Relaxed structures from a DFT study of interstitial O near the interface of amorphous HfO2 on amorphous Al2O3

They can include metastable forms and reference structures, such as a clean host or a free molecule. Learned potentials proposed many of the starting structures, and made any amorphous part.

A periodic cell (Al104Hf80O317, charge +1, net moment 1 μB), relaxed in HSE06:
501
Lattice="11 11 0 -11 11 0 0 0 23.3476" pbc="T T T"
Al 3.306 7.187 0.02
O 0.753 15.538 0.135
O 0.748 4.548 0.15
Hf 0.004 17.56 0.215
Hf 0.022 6.584 0.263
Hf 1.212 9.554 0.326
Hf 1.192 20.562 0.28
O -8.607 11.23 0.444
Hf -6.297 13.298 0.424
Hf 4.709 13.311 0.43
O -1.329 3.079 0.503
O 3.751 5.483 0.537
O 2.425 11.216 0.496
O -1.324 14.065 0.513
O 3.772 16.484 0.507
O -3.95 7.279 0.637
O 7.069 7.258 0.612
Hf -2.835 12.831 0.801
Hf 8.173 12.833 0.785
Hf -6.479 10.034 0.975
Hf 4.514 10.015 0.971
Hf 8.029 8.94 1.077
Hf -2.991 8.961 1.141
O 1.723 18.623 1.114
O 1.703 7.653 1.173
O -1.052 8.192 1.189
O -1.034 19.154 1.153
O -6.597 7.84 1.282
O 4.403 7.838 1.346
O -2.459 10.971 1.515
O 8.566 10.971 1.459
O -3.55 5.029 1.602
O -3.547 15.986 1.57
O 1 1.976 1.662
O 1.025 12.979 1.677
Hf -5.629 5.841 1.846
O 6.294 9.826 1.828
Hf 5.346 5.833 1.851
O -5.952 14.741 1.95
O -0.836 5.625 2.013
O -4.757 9.831 1.979
O -6.637 12.1 1.961
O 4.401 12.151 1.99
O 5.063 14.776 1.96
O -0.829 16.629 1.991
Hf 0.082 14.792 2.147
Hf 0.066 3.799 2.151
O 0.734 20.906 2.247
O 0.816 9.938 2.299
O -7.779 9.904 2.501
O 3.371 9.939 2.608
O -3.966 12.751 2.602
O 7.056 12.764 2.595
Hf -8.673 11.768 2.718
Hf 2.378 11.767 2.745
Hf 2.817 18.918 2.829
O 1.621 4.427 3.087
Hf 2.888 7.992 3.071
Hf -0.347 8.437 3.142
O 1.619 15.46 3.075
Hf -0.397 19.406 3.129
O 8.436 9.044 3.166
O -2.588 9.059 3.224
Hf -2.564 5.272 3.337
O 3.888 6.264 3.323
Hf -2.563 16.278 3.289
O 3.854 17.282 3.282
Hf 7.386 10.904 3.376
O -1.466 3.485 3.519
Hf -3.588 10.937 3.482
O -1.443 14.511 3.527
O -4.392 17.466 3.492
O -4.42 6.494 3.552
O 1.141 7.277 3.722
Hf -5.678 13.639 3.66
Hf 5.329 13.66 3.666
O 1.164 18.278 3.693
O -7.475 12.793 4.129
O 3.531 12.847 4.141
O -1.557 6.972 4.163
O -1.584 17.964 4.173
O -3.912 3.957 4.332
O -6.648 8.771 4.284
O -3.887 14.982 4.334
O -1.96 11.651 4.446
O -9.705 11.826 4.438
O 1.315 11.906 4.442
O 8.992 11.569 4.464
Hf 2.654 5.105 4.628
O -6.447 15.222 4.62
O 4.529 15.259 4.634
Hf 2.625 16.154 4.628
Hf 7.466 7.929 4.739
O 6.377 9.746 4.739
Hf -3.421 7.912 4.814
O 3.256 8.546 4.929
O -7.79 8.674 4.948
O -0.242 9.241 4.957
Hf 8.411 13.505 5.046
O -0.235 20.167 4.98
O 6.489 12.543 5.132
O -4.495 12.552 5.111
Hf -2.569 13.566 5.065
O -4.214 9.846 5.223
Hf 10.783 11.111 5.488
Hf -0.178 11.166 5.471
O 1.942 3.461 5.576
Hf -5.253 5.566 5.642
O 1.945 14.519 5.593
O -3.206 5.991 5.728
Hf -5.257 16.551 5.668
O -3.244 17.062 5.785
O 5.767 7.577 5.864
O 1.379 6.012 6.036
O -5.113 7.606 5.996
Hf 4.66 9.276 6.027
O 1.319 17.046 6.048
O -0.907 5.033 6.078
Hf -0.42 7.141 6.055
O -6.742 11.224 6.099
O 4.212 11.263 6.089
Hf -8.331 12.593 6.104
Hf 2.678 12.638 6.11
O -0.945 16.083 6.136
Hf -0.478 18.174 6.077
O -0.698 2.067 6.183
O 8.591 8.599 6.226
O -0.678 13.136 6.203
O -2.225 8.426 6.319
Hf -6.148 9.311 6.322
O 3.814 17.064 6.353
O 3.847 5.835 6.494
O -9.554 10.993 6.817
O 1.439 11.036 6.82
O -2.882 3.145 6.912
O -2.894 14.186 6.926
Hf 0.66 4.095 7.006
O -6.621 13.807 6.993
O 4.387 13.809 7.027
Hf 0.636 15.107 7.012
Hf 5.681 12.223 7.199
Hf -5.311 12.274 7.225
O 0.944 8.206 7.275
O 0.956 19.209 7.304
Hf -3.023 9.841 7.428
O -1.086 10.646 7.366
O 9.928 10.612 7.412
O -4.722 4.988 7.501
Hf -2.528 5.072 7.472
O -3.251 11.837 7.503
O 7.752 11.795 7.507
Hf -2.56 16.12 7.506
Hf 7.944 9.814 7.596
O -4.706 16.009 7.55
Hf 2.556 6.936 7.662
O 5.905 10.097 7.693
Hf 2.537 17.941 7.702
O 1.625 2.393 7.825
O 3.721 8.669 7.834
O -5.084 10.15 7.825
O 1.629 13.421 7.84
O -1.254 6.766 7.873
O -7.287 8.706 7.909
O -1.38 17.93 7.867
Hf -1.558 1.782 8.088
Hf -1.559 12.804 8.098
Hf 0.656 9.931 8.337
O -0.913 3.787 8.41
O 1.566 5.271 8.378
O -0.919 14.814 8.432
O 1.538 16.299 8.398
Hf 0.663 20.939 8.376
Hf -6.127 15.053 8.631
O -7.124 11.797 8.679
O 3.894 11.76 8.671
Hf 4.946 15 8.68
O 6.039 13.309 8.956
O -4.998 13.377 8.951
O -2.673 9.172 9.243
O 4.122 5.911 9.327
O 4.154 16.874 9.3
O 0.004 0.807 9.375
O 8.411 9.232 9.39
Hf 4.3 9.891 9.417
O -0.001 11.795 9.356
O -2.638 5.457 9.515
Hf -6.73 9.968 9.534
Hf 2.246 12.634 9.609
Hf -8.794 12.668 9.63
O -2.604 16.489 9.552
O 3.2 3.506 9.702
O 2.131 10.313 9.722
O 3.214 14.491 9.683
Hf -1.573 7.316 9.816
O -8.877 10.352 9.772
O 2.13 7.283 9.875
O -0.046 8.711 9.885
Hf -1.559 18.323 9.882
O 2.26 18.279 9.924
O 0.02 19.669 9.915
O -2.113 2.17 9.994
O 5.818 8.436 10.03
O -5.244 8.479 10.047
O -2.107 13.183 9.997
Hf 2.179 5.242 10.294
Hf 2.222 16.2 10.295
O 5.851 10.907 10.448
Hf -1.421 4.057 10.52
O -5.159 10.962 10.495
Hf -1.397 15.052 10.537
O 0.79 3.789 10.56
O 0.801 14.799 10.572
O -5.389 15.009 10.805
O 5.635 14.953 10.795
Hf -6.474 7.132 10.871
Hf 4.595 7.105 10.899
Hf -5.439 12.916 10.894
Hf 5.622 12.851 10.905
O -0.493 6.044 10.998
Hf -3.724 9.596 11.015
O -0.474 17.043 11.026
Hf 7.267 9.591 11.089
O 3.624 8.893 11.194
Hf -0.813 0.857 11.308
O -7.393 8.943 11.274
Hf 1.507 8.854 11.309
Hf -0.784 11.836 11.295
O -7.314 12.471 11.257
O 3.731 12.482 11.25
O -2.627 7.861 11.45
Hf 1.503 19.886 11.381
O -2.6 18.865 11.518
O 1.266 1.453 11.602
O 1.304 12.445 11.57
O -2.727 11.257 11.738
O 8.238 11.281 11.774
O -2.757 4.43 12.044
O 3.208 5.971 11.999
O -4.861 6.481 12.007
O 6.179 6.48 12.043
O 3.215 16.936 12.013
O -0.843 2.717 12.112
Al -4.485 4.741 12.06
O 0.008 10.105 12.096
O -0.816 13.692 12.113
O -2.739 15.415 12.056
Al -4.462 15.733 12.072
O -0.026 21.112 12.111
Al 0.862 3.185 12.234
Al 0.885 14.165 12.233
Al 2.751 12.2 12.732
O -4.535 13.072 12.691
O 6.473 13.074 12.722
Al -0.267 6.271 12.757
O 1.107 7.441 12.809
Al -8.281 12.211 12.75
Al -0.249 17.252 12.782
O 1.113 18.434 12.834
Al -3.513 7.327 12.943
O -4.143 9.086 12.958
O 6.851 9.075 13.013
Al -3.487 18.313 12.998
O 0.637 4.781 13.102
O 0.649 15.758 13.113
O -8.884 10.457 13.228
O 2.136 10.471 13.233
Al -2.876 12.305 13.309
Al 8.118 12.327 13.342
O 2.228 2.914 13.366
O 2.242 13.889 13.371
O -1.942 6.335 13.546
Al 2.731 6.614 13.624
O 4.263 11.635 13.648
O -1.922 17.309 13.574
Al 2.746 17.595 13.636
O -6.765 11.652 13.655
O -1.168 11.718 13.663
O 9.829 11.743 13.67
O -4.427 4.587 13.85
Al -10.671 10.67 13.881
Al 0.347 10.658 13.873
O -4.413 15.578 13.86
Al -2.638 4.54 13.968
O -7.476 8.191 14.005
O 3.536 8.196 13.996
Al -2.625 15.519 13.983
Al -5.37 12.532 14.194
Al 5.63 12.536 14.214
O -2.371 2.808 14.298
Al -7.427 10.018 14.268
Al 3.578 10.02 14.272
O -2.373 13.782 14.282
O 4.372 5.862 14.471
O -3.981 11.448 14.497
O 7.024 11.46 14.538
O 4.371 16.867 14.483
Al -4.168 9.678 14.635
Al 1.514 4.092 14.681
O -4.252 7.32 14.719
O 6.753 7.291 14.749
Al 6.827 9.695 14.677
Al 1.508 15.076 14.684
O 0.86 1.197 14.893
Al -0.782 2.116 14.915
O 0.853 12.191 14.901
Al -0.788 13.096 14.907
Al -6.113 7.535 15.016
Al 4.887 7.524 15.019
O 1.946 5.841 15.071
Al -5.618 15.605 15.124
Al 5.381 15.609 15.128
O 1.945 16.825 15.074
O -0.18 9.627 15.211
O -0.199 20.63 15.21
O -0.173 3.809 15.345
O -5.827 9.499 15.274
O 5.169 9.49 15.295
O -0.185 14.796 15.344
O -5.772 13.795 15.385
O 5.223 13.798 15.399
O -2.778 9.169 15.608
O 8.214 9.164 15.637
O -2.586 5.202 15.787
O -7.932 10.815 15.782
O 3.077 10.824 15.784
O -2.584 16.179 15.805
Al -2.798 7.296 15.872
Al -2.805 18.29 15.903
O 2.396 3.198 15.988
Al -8.812 12.348 16.04
Al 2.181 12.346 16.044
O 2.392 14.194 15.993
O -1.027 7.073 16.197
O -1.035 18.066 16.212
Al -1.685 10.403 16.346
O -1.373 12.198 16.315
O 9.634 12.204 16.316
Al -0.763 5.184 16.431
Al 9.311 10.408 16.355
Al -0.77 16.167 16.437
Al 0.046 8.447 16.503
Al 0.037 19.445 16.499
O -6.687 7.347 16.679
O 4.301 7.329 16.68
Al 2.266 6.259 16.809
Al 2.255 17.25 16.808
O -5.164 15.871 16.878
O 5.845 15.888 16.874
Al -6.66 10.317 17.002
Al 4.335 10.318 17.009
O 1.609 18.918 17.142
O 1.616 7.923 17.154
Al -5.499 13.408 17.159
Al 5.508 13.403 17.168
Al -3.37 4.672 17.328
O -5.701 11.735 17.334
O 5.311 11.727 17.35
Al -3.381 15.657 17.337
O 0.713 16.493 17.348
O 0.714 5.51 17.352
O -3.755 13.846 17.372
O 7.247 13.857 17.368
O -3.64 7.167 17.474
O -3.658 18.148 17.488
O -0.654 9.695 17.631
O -2.989 10.966 17.609
O 8.011 10.978 17.611
Al -2.496 12.643 17.564
Al 8.509 12.656 17.56
O -0.654 20.694 17.629
O -8.535 12.558 17.749
Al 2.522 3.395 17.78
Al -5.38 7.629 17.802
Al 5.602 7.62 17.811
O 2.481 12.553 17.751
Al 2.532 14.39 17.782
O -1.425 4.39 17.933
O 3.178 5.176 17.895
O -1.414 15.376 17.949
O 3.183 16.181 17.898
O -5.481 9.345 18.02
O 5.51 9.337 18.017
O -8.049 10.082 18.201
O 2.949 10.078 18.206
Al 4.885 4.98 18.445
O -6.608 14.168 18.41
O 4.402 14.175 18.41
Al 4.897 15.99 18.441
Al 2.103 8.665 18.687
Al -4.138 10.258 18.694
Al 6.848 10.266 18.684
Al 2.103 19.668 18.668
O 1.153 3.557 18.951
Al 0.144 5.065 19.032
O 1.166 14.545 18.951
Al 0.147 16.037 19.024
O -1.866 2.059 19.129
O -3.388 5.137 19.069
O -1.87 13.04 19.135
O -3.388 16.119 19.075
O -5.674 6.589 19.163
O 5.305 6.579 19.172
Al -0.314 10.381 19.236
Al -8.325 11.523 19.246
Al -0.315 21.384 19.229
Al -2.993 6.981 19.265
Al 2.679 11.515 19.252
Al -3.009 17.969 19.271
O -1.274 6.888 19.508
O -3.363 8.864 19.505
O 7.615 8.862 19.493
O -1.293 17.893 19.514
Al -2.188 3.847 19.578
O -10.154 11.642 19.559
O 0.85 11.639 19.56
Al -2.185 14.83 19.584
O 0.671 8.995 19.682
O 0.673 19.997 19.668
O 3.051 7.938 19.948
O 1.101 17.262 19.945
O 3.05 18.931 19.925
O 1.11 6.269 19.972
O -4.296 11.438 20.09
O 6.69 11.44 20.083
Al 0.988 2.318 20.192
Al 1.002 13.312 20.2
O -8.26 13.009 20.287
O 2.754 13.002 20.286
O -5.653 15.436 20.262
O 5.355 15.446 20.261
O -1.56 10.764 20.401
O 9.425 10.777 20.371
Al -7.037 14.23 20.394
Al 3.977 14.226 20.383
Al -0.006 18.566 20.442
O -0.751 4.249 20.547
Al -0.005 7.567 20.466
O -7.216 10.671 20.526
O 3.778 10.66 20.54
Al -2.731 12.272 20.535
Al 8.253 12.286 20.514
O -0.738 15.22 20.548
Al 2.681 17.319 20.743
Al 2.683 6.336 20.785
O 7.829 14.046 20.847
O -3.163 14.033 20.862
Al -5.267 6.1 20.96
Al 5.707 6.095 20.974
O -3.73 6.994 21.005
O -3.753 17.987 21
O 2.983 4.564 21.127
Al -7.023 8.916 21.108
Al 3.978 8.908 21.139
O 2.984 15.553 21.104
Al -3.758 8.73 21.215
Al 7.227 8.726 21.198
Al -5.709 11.316 21.247
Al 5.282 11.323 21.254
O -5.948 13.259 21.437
O 5.065 13.268 21.43
O -5.344 9.39 21.518
O 5.654 9.394 21.541
Al -4.616 14.496 21.632
Al 6.388 14.51 21.637
O -6.668 6.985 21.678
O 4.319 6.988 21.716
O 0.484 2.454 21.905
O 0.496 13.429 21.914
Al -1.474 10.605 22.146
Al 9.507 10.621 22.114
O 0.032 8.108 22.18
O 0.047 19.097 22.156
O -2.525 12.003 22.316
O 8.456 12.013 22.291
Al -0.635 3.903 22.353
O -4.608 5.118 22.401
O 1.935 6.389 22.435
O 8.357 9.308 22.432
Al -0.628 14.868 22.353
O -4.625 16.101 22.397
O 1.946 17.374 22.398
O -2.66 9.32 22.48
O -1.576 5.563 22.736
O -7.873 8.993 22.75
O -1.582 16.536 22.715
O 3.131 8.993 22.786
O 0.038 21.953 22.844
Al 2.504 4.611 22.899
O 0.054 10.956 22.889
Al 2.512 15.604 22.88
O -5.774 11.397 23.033
O 5.188 11.416 23.034
O 2.841 2.856 23.234
O 2.846 13.85 23.229
Al 1.372 1.638 23.263
Al -3.244 5.77 23.329
Al 1.381 12.616 23.284
O -4.371 13.736 23.296
O 6.633 13.755 23.299
Al -3.252 16.743 23.313
Al 3.348 18.175 23.277

A periodic cell (Al104Hf80O317), relaxed in HSE06:
501
Lattice="11 11 0 -11 11 0 0 0 23.3476" pbc="T T T"
Al 3.323 7.172 0.017
Al 3.331 18.176 0.01
O 0.767 4.528 0.15
O 0.775 15.533 0.142
Hf 0.056 6.567 0.246
Hf 0.064 17.568 0.223
Hf 1.208 9.525 0.334
Hf 1.195 20.509 0.349
Hf -6.295 13.317 0.437
Hf 4.715 13.301 0.446
O -1.314 3.079 0.509
O 3.769 5.459 0.523
O -8.588 11.176 0.543
O 2.422 11.195 0.513
O -1.312 14.092 0.499
O 3.782 16.471 0.527
O -3.855 7.263 0.604
O 7.176 7.294 0.575
Hf 8.181 12.85 0.804
Hf -2.811 12.856 0.774
Hf -6.466 10.01 0.95
Hf 4.535 10.002 0.968
O -0.932 8.239 1.143
Hf -2.925 8.937 1.05
Hf 8.098 8.964 1.081
O -0.897 19.27 1.139
O 1.755 7.626 1.158
O 1.767 18.61 1.151
O -6.561 7.839 1.325
O 4.436 7.821 1.333
O -2.363 11.006 1.486
O 8.609 10.998 1.476
O -3.53 16.001 1.545
O -3.541 4.995 1.594
O 1.013 1.95 1.692
O -4.639 9.875 1.702
O 1.017 12.969 1.675
O 6.336 9.833 1.791
Hf -5.648 5.832 1.879
Hf 5.343 5.812 1.868
O -0.82 5.633 2.004
O 4.404 12.136 1.992
O -6.595 12.171 1.999
O -5.93 14.763 1.969
O 5.063 14.766 1.974
O -0.792 16.681 1.993
Hf 0.1 14.798 2.142
Hf 0.09 3.783 2.153
O 0.869 9.904 2.325
O 0.93 20.822 2.374
O -7.526 9.946 2.636
O 3.416 9.93 2.617
O -3.93 12.78 2.579
O 7.054 12.761 2.608
Hf 2.376 11.745 2.747
Hf -8.634 11.718 2.763
Hf 2.895 19.022 3.042
O 1.638 4.435 3.074
Hf 2.896 7.992 3.063
Hf -0.337 8.403 3.144
O -2.572 9.018 3.134
O 1.651 15.422 3.066
O 8.454 9.025 3.159
Hf -0.321 19.294 3.151
Hf -2.558 5.258 3.32
O 3.898 6.267 3.33
Hf -3.521 10.937 3.304
Hf -2.564 16.278 3.271
O 3.91 17.309 3.332
Hf 7.397 10.897 3.369
O -1.448 3.475 3.512
O -4.389 6.483 3.53
O -1.433 14.533 3.511
O -4.385 17.469 3.48
O 1.157 7.25 3.702
Hf -5.702 13.613 3.672
Hf 5.321 13.675 3.696
O 1.207 18.153 3.689
O -7.507 12.812 4.15
O 3.519 12.851 4.136
O -1.57 6.964 4.175
O -1.589 17.944 4.186
O -3.883 3.961 4.327
O -3.877 15.004 4.32
O -5.032 9.832 4.394
O -1.944 11.7 4.391
O 1.3 11.891 4.443
O 8.979 11.56 4.479
O -9.73 11.834 4.454
Hf 2.633 5.122 4.636
O -6.463 15.214 4.627
O 4.531 15.281 4.642
Hf 2.588 16.205 4.621
Hf 7.457 7.931 4.731
O 6.368 9.75 4.721
Hf -3.434 7.928 4.77
O -7.838 8.561 4.939
O 3.227 8.551 4.93
O -0.276 9.231 4.948
O -0.228 20.13 4.966
Hf 8.412 13.508 5.052
Hf -2.592 13.57 5.053
O -3.863 9.988 5.249
O -4.53 12.617 5.164
O 6.476 12.56 5.156
Hf 10.771 11.078 5.486
Hf -0.22 11.167 5.465
O 1.902 3.486 5.579
Hf -5.307 5.647 5.642
O 1.932 14.543 5.591
Hf -5.278 16.556 5.662
O -3.26 6.055 5.768
O 5.744 7.586 5.837
O -3.27 17.082 5.813
O -5.17 7.723 5.884
O 1.328 6.023 6.039
Hf 4.638 9.28 6.019
O -0.963 5.038 6.085
Hf -0.482 7.154 6.086
Hf -6.504 9.251 6.125
O -6.827 11.247 6.108
O 4.186 11.266 6.088
Hf -8.38 12.611 6.112
Hf 2.648 12.646 6.095
O 1.275 17.045 6.065
Hf -0.54 18.169 6.112
O -0.717 2.058 6.187
O 8.583 8.609 6.217
O -0.696 13.132 6.213
O -0.983 16.074 6.158
O -2.279 8.433 6.342
O 3.794 17.02 6.416
O 3.813 5.863 6.467
O -9.588 10.99 6.835
O 1.406 11.037 6.821
O -2.903 3.146 6.92
O -2.908 14.16 6.934
Hf 0.62 4.107 7.008
O -6.68 13.796 7.016
O 4.356 13.802 7.02
Hf 0.608 15.095 7.014
Hf -5.358 12.229 7.213
Hf 5.659 12.227 7.197
O 0.905 8.212 7.28
O 0.857 19.195 7.335
O -1.135 10.644 7.362
O 9.901 10.609 7.413
O -4.758 5.011 7.492
Hf -2.581 5.079 7.478
Hf -3.122 9.807 7.501
O 7.729 11.795 7.533
O -4.744 15.989 7.537
Hf -2.6 16.099 7.521
Hf 2.519 6.946 7.65
Hf 7.925 9.814 7.599
O -3.306 11.803 7.579
O -5.175 10.108 7.728
O 5.884 10.094 7.682
Hf 2.467 17.941 7.679
O 1.582 2.402 7.838
O 3.701 8.669 7.826
O 1.615 13.416 7.837
O -1.29 6.765 7.898
O -7.398 8.7 7.891
O -1.454 17.922 7.888
Hf -1.575 1.781 8.09
Hf -1.605 12.788 8.098
Hf 0.609 9.946 8.33
O -0.941 3.79 8.418
O 1.545 5.275 8.375
O -0.946 14.801 8.445
O 1.505 16.284 8.403
Hf 0.634 20.936 8.387
Hf -6.157 15.023 8.626
O -7.151 11.787 8.694
O 3.881 11.759 8.679
Hf 4.905 15.011 8.653
O 6.011 13.331 8.946
O -5.031 13.361 8.945
O 4.109 5.898 9.326
O -2.683 9.17 9.297
O 4.128 16.87 9.321
O -0.02 0.797 9.382
O 8.385 9.233 9.394
Hf 4.28 9.889 9.411
O -0.024 11.794 9.359
O -2.667 5.454 9.53
Hf -6.734 9.936 9.467
Hf 2.228 12.629 9.605
Hf -8.804 12.655 9.629
O -2.638 16.469 9.568
O 3.17 3.503 9.707
O 2.107 10.31 9.715
O 3.194 14.485 9.683
Hf -1.596 7.312 9.842
O -8.897 10.339 9.775
O 2.117 7.282 9.87
O -0.065 8.703 9.887
Hf -1.589 18.318 9.894
O 2.2 18.27 9.922
O -0.019 19.67 9.933
O -2.131 2.168 10.002
O 5.8 8.436 10.027
O -5.244 8.457 10.03
O -2.127 13.17 10.012
Hf 2.166 5.24 10.287
Hf 2.204 16.203 10.293
O 5.836 10.915 10.441
Hf -1.437 4.051 10.521
O -5.171 10.943 10.466
Hf -1.414 15.044 10.539
O 0.763 3.805 10.568
O 0.781 14.802 10.579
O -5.402 14.988 10.813
O 5.616 14.96 10.799
Hf -6.473 7.121 10.876
Hf 4.58 7.098 10.889
Hf -5.437 12.898 10.889
Hf 5.596 12.864 10.891
O -0.514 6.046 11.013
Hf -3.754 9.591 11.043
O -0.503 17.041 11.036
Hf 7.243 9.597 11.089
O -7.398 8.926 11.243
O 3.607 8.889 11.187
Hf -0.821 0.849 11.312
Hf 1.491 8.852 11.295
Hf -0.802 11.834 11.295
O -7.315 12.488 11.262
O 3.712 12.479 11.252
Hf 1.497 19.872 11.362
O -2.641 7.86 11.483
O -2.63 18.867 11.522
O 1.26 1.457 11.598
O 1.286 12.445 11.572
O -2.745 11.247 11.756
O 8.232 11.272 11.781
O 3.193 5.973 11.998
O -4.87 6.477 12.02
O 6.159 6.471 12.044
O 3.198 16.942 12.016
O -0.854 2.708 12.119
O -2.765 4.428 12.054
Al -4.493 4.735 12.062
O -0.005 10.103 12.095
O -0.832 13.686 12.122
O -2.752 15.412 12.068
Al -4.477 15.723 12.073
O -0.025 21.112 12.117
Al 0.849 3.185 12.234
Al 0.869 14.165 12.234
Al -8.283 12.214 12.745
Al 2.735 12.2 12.732
O -4.533 13.067 12.695
O 6.462 13.072 12.711
Al -0.278 6.271 12.767
O 1.097 7.441 12.813
Al -0.264 17.253 12.787
O 1.1 18.434 12.841
Al -3.529 7.32 12.963
O -4.178 9.079 12.979
O 6.821 9.075 13.014
Al -3.512 18.312 12.998
O 0.622 4.779 13.111
O 0.63 15.757 13.12
O -8.884 10.466 13.231
O 2.128 10.47 13.23
Al -2.882 12.306 13.318
Al 8.11 12.327 13.339
O 2.216 2.915 13.367
O 2.231 13.894 13.366
O -1.951 6.333 13.565
Al 2.718 6.62 13.62
O -1.939 17.317 13.58
Al 2.728 17.603 13.634
O 4.249 11.64 13.653
O -6.764 11.653 13.653
O -1.177 11.713 13.672
O 9.819 11.736 13.679
O -4.432 4.587 13.855
Al 0.341 10.654 13.867
O -4.426 15.572 13.865
Al 0.329 21.668 13.88
Al -2.644 4.537 13.972
O -7.481 8.196 14.005
O 3.53 8.197 13.999
Al -2.636 15.519 13.982
Al -5.374 12.537 14.193
Al 5.62 12.54 14.206
O -2.379 2.804 14.302
Al -7.432 10.023 14.265
Al 3.568 10.021 14.271
O -2.377 13.783 14.294
O 4.363 5.861 14.48
O -3.987 11.451 14.512
O 7.014 11.464 14.534
O 4.362 16.867 14.482
Al -4.177 9.683 14.649
Al 1.505 4.092 14.68
O -4.262 7.308 14.733
Al 6.821 9.699 14.676
Al 1.505 15.075 14.683
O 6.745 7.289 14.751
O 0.854 1.197 14.896
Al -0.789 2.112 14.915
O 0.854 12.189 14.893
Al -0.786 13.097 14.905
Al -6.123 7.533 15.017
Al 4.881 7.524 15.02
O 1.938 5.842 15.069
Al -5.626 15.605 15.131
Al 5.374 15.612 15.128
O 1.939 16.825 15.075
O -0.183 9.621 15.205
O -0.192 20.63 15.215
O -0.179 3.804 15.35
O -5.835 9.498 15.285
O 5.166 9.494 15.3
O -5.779 13.79 15.395
O 5.217 13.804 15.392
O -0.182 14.792 15.351
O -2.78 9.164 15.605
O 8.216 9.165 15.622
O -2.587 5.196 15.796
O -7.928 10.823 15.78
O 3.068 10.814 15.786
O -2.583 16.184 15.802
Al -2.799 7.287 15.872
Al -2.798 18.286 15.889
O 2.393 3.201 15.986
Al 2.182 12.341 16.04
Al -8.814 12.352 16.036
O 2.392 14.19 15.99
O -1.027 7.068 16.203
O -1.028 18.066 16.208
Al -1.685 10.402 16.338
Al 9.315 10.406 16.349
O -1.361 12.196 16.314
O 9.633 12.203 16.319
Al -0.764 5.179 16.436
Al -0.764 16.168 16.437
Al 0.047 8.445 16.499
Al 0.043 19.445 16.504
O -6.697 7.339 16.68
O 4.309 7.341 16.685
Al 2.264 6.255 16.806
Al 2.261 17.249 16.808
O -5.156 15.883 16.876
O 5.84 15.884 16.876
Al -6.662 10.312 16.999
Al 4.346 10.313 17.001
O 1.618 7.919 17.15
O 1.614 18.916 17.149
Al -5.495 13.397 17.165
Al 5.505 13.408 17.159
Al -3.377 4.669 17.331
O 0.719 5.5 17.35
O 5.301 11.735 17.328
Al -3.375 15.657 17.334
O -5.691 11.722 17.361
O -3.755 13.847 17.366
O 7.246 13.855 17.363
O 0.715 16.496 17.352
O -3.645 7.158 17.472
O -3.64 18.163 17.486
O -0.653 9.695 17.622
O -2.993 10.972 17.591
O 8.011 10.973 17.607
Al -2.491 12.647 17.553
Al 8.504 12.652 17.56
O -0.656 20.694 17.631
O 2.481 12.549 17.748
O -8.517 12.556 17.742
Al 2.534 3.393 17.776
Al -5.386 7.62 17.801
Al 5.62 7.629 17.805
Al 2.534 14.386 17.78
O -1.411 4.385 17.941
O 3.186 5.179 17.89
O -1.413 15.373 17.94
O 3.184 16.173 17.891
O -5.487 9.335 18.011
O 5.531 9.345 18.023
O -8.049 10.076 18.194
O 2.964 10.071 18.203
Al 4.895 4.991 18.442
O -6.599 14.174 18.404
O 4.404 14.171 18.41
Al 4.893 15.986 18.445
Al 2.117 8.659 18.682
Al -4.154 10.273 18.671
Al 6.874 10.255 18.699
Al 2.116 19.661 18.677
O 1.172 3.546 18.951
Al 0.159 5.045 19.028
O 1.172 14.544 18.953
Al 0.157 16.045 19.03
O -1.869 2.057 19.125
O -3.381 5.134 19.068
O -1.866 13.047 19.121
O -3.379 16.128 19.07
O -5.686 6.585 19.164
O 5.32 6.592 19.166
Al -0.301 10.381 19.22
Al -8.313 11.516 19.24
Al 2.693 11.511 19.248
Al -0.302 21.384 19.228
Al -2.992 6.985 19.257
Al -2.985 17.974 19.266
O -1.274 6.892 19.506
O -3.366 8.879 19.477
O 7.659 8.867 19.503
O -1.265 17.875 19.504
Al -2.178 3.845 19.58
O -10.139 11.64 19.553
O 0.864 11.634 19.558
Al -2.176 14.835 19.576
O 0.677 8.99 19.664
O 0.678 19.992 19.663
O 3.057 7.932 19.95
O 3.059 18.933 19.943
O 1.119 6.258 19.96
O 1.126 17.256 19.959
O -4.296 11.436 20.083
O 6.712 11.435 20.091
Al 1.009 2.312 20.203
Al 1.013 13.307 20.199
O -8.241 13.001 20.279
O 2.764 12.998 20.283
O 5.358 15.446 20.261
O -5.65 15.452 20.251
O -1.547 10.784 20.371
O 9.46 10.797 20.386
Al -7.023 14.229 20.377
Al 3.985 14.222 20.386
Al 0.013 18.559 20.444
O -0.729 4.226 20.545
Al 0.007 7.56 20.45
O -7.214 10.656 20.521
O 3.794 10.654 20.534
Al -2.733 12.279 20.514
Al 8.271 12.289 20.525
O -0.73 15.222 20.541
Al 2.693 6.325 20.78
O -3.161 14.038 20.844
Al 2.702 17.324 20.773
O 7.84 14.047 20.85
Al -5.265 6.103 20.967
Al 5.728 6.105 20.964
O -3.738 7.01 20.978
O -3.727 17.994 20.993
O 2.988 4.548 21.119
Al -7.015 8.907 21.134
Al 3.993 8.9 21.139
O 2.997 15.548 21.118
Al -3.755 8.748 21.185
Al 7.262 8.732 21.213
Al -5.721 11.333 21.24
Al 5.294 11.321 21.252
O -5.925 13.267 21.401
O 5.079 13.26 21.419
O -5.336 9.401 21.542
O 5.676 9.388 21.535
Al -4.609 14.504 21.622
Al 6.394 14.504 21.634
O -6.663 6.984 21.705
O 4.333 6.981 21.709
O 0.499 2.425 21.916
O 0.507 13.432 21.912
Al -1.442 10.632 22.112
Al 9.555 10.652 22.13
O 0.071 8.085 22.159
O 0.079 19.089 22.151
O -2.507 12.016 22.294
O 8.489 12.033 22.305
Al -0.605 14.887 22.346
Al -0.611 3.881 22.355
O -4.581 5.114 22.386
O 1.952 6.364 22.428
O -2.606 9.325 22.411
O 8.405 9.335 22.427
O -4.594 16.111 22.379
O 1.961 17.364 22.421
O -1.549 5.542 22.726
O -1.54 16.55 22.709
O -7.871 8.986 22.775
O 3.143 8.984 22.784
Al 2.516 4.583 22.892
O -10.918 10.962 22.898
O 0.083 10.954 22.869
Al 2.532 15.59 22.893
O -5.858 11.433 23.012
O 5.187 11.412 23.029
O -8.162 13.822 23.231
O 2.855 13.832 23.233
Al 1.363 1.577 23.298
Al -3.215 5.728 23.332
Al 1.38 12.594 23.285
O -4.367 13.74 23.28
O 6.635 13.748 23.298
Al -3.217 16.758 23.291
